DFT results

Experimentally, CoPS (pyrite-type derivative, tetragonal) has a band gap of 0.4 eV (298 K). According to HSE06, orthorhombic cobalt phosphosulfide (space group Pbca) has a calculated E_gap of 1.89 eV.
According to HSE06, tetragonal RbTlBr2Cl (space group I4/mcm) has a calculated E_gap of 0.00 eV.
According to HSE06, (H3O)(HF)F (space group P21/c) has a calculated E_gap of 9.50 eV.
At the r2SCAN level, tetragonal Ba2AuGa3Sn4 (space group P-4m2) shows a calculated E_gap of 0.00 eV.
According to HSE06, Cs2LiBaBr5 (space group Cmc21) has a calculated E_gap of 5.47 eV.
According to r2SCAN, m-MgB12C2 has a calculated E_gap of 2.67 eV.
According to HSE06, monoclinic TlZnInS3 (space group P21/m) has a calculated E_gap of 2.17 eV.
At the r²SCAN+rVV10 level, monoclinic Ba2Sb2Se5 (space group P21) shows a calculated E_gap of 1.24 eV.
At the HSE06 level, monoclinic Ag2CuGaF6 (space group P21/c) shows a calculated E_gap of 0.74 eV.
According to r2SCAN, Ra2YbTaO6 (space group Fm-3m) has a calculated E_gap of 0.80 eV.
According to HSE06, orthorhombic BaSrSn (space group Pnma) has a calculated E_gap of 0.34 eV.
According to HSE06, triclinic Bi9Si6O26 (space group P1) has a calculated E_gap of 1.92 eV.
According to r²SCAN+U+rVV10, monoclinic K2MoO3(C2O4)·H2O (space group P21/c) has a calculated E_gap of 3.38 eV.
According to HSE06, C8H11N9O5 (space group P21/m) has a calculated E_gap of 2.98 eV.
Experimentally, CaAl2Si2 (CaAl2Si2 type, P-3m1) has a band gap of 0 eV (a metal, no gap). At the HSE06 level, hexagonal CaAl2Si2 (space group P63/mmc) shows a calculated E_gap of 0.00 eV.
At the HSE06 level, trigonal CTAS (space group P321) shows a calculated E_gap of 6.43 eV.